DFT results

Calculations on Ag5Se (space group P-62m) with r2SCAN yield an interband ε2 (3 eV) of 11 and an interband ε2 (5 eV) of 6.4.
With r2SCAN, we obtain for Fe2PtAu (space group P4/mmm) an interband ε2 (3 eV) of 13 and an interband ε2 (5 eV) of 6.8.